First-principles data

[r²SCAN] Ga1 N1 Nb3 (space group Cmcm): modulus of rigidity = 101 GPa, Young's modulus of elasticity = 263 GPa
[r²SCAN+rVV10] La3 O6 Sn1 (space group R-3): modulus of rigidity = 38 GPa, Young's modulus of elasticity = 102 GPa
[r²SCAN] Ni1 Ti8 Zn3 (space group P4/mmm): modulus of rigidity = 58 GPa, Young's modulus of elasticity = 150 GPa
[r²SCAN+rVV10] Be1 Cl4 Tl2 (space group P21/m): modulus of rigidity = 7 GPa, Young's modulus of elasticity = 20 GPa
[r²SCAN+rVV10] Ge3 Sc1 Te6 (space group P21/m): modulus of rigidity = 15 GPa, Young's modulus of elasticity = 37 GPa
[r²SCAN+rVV10] Ir1 Tc1 Ti2 (space group Fm-3m): modulus of rigidity = 129 GPa, Young's modulus of elasticity = 329 GPa
[r²SCAN] Eu1 Mg1 Pd1 (space group Pnma): modulus of rigidity = 23 GPa, Young's modulus of elasticity = 59 GPa
[r²SCAN] B1 Sc3 Sn1 (space group Pm-3m): modulus of rigidity = 75 GPa, Young's modulus of elasticity = 175 GPa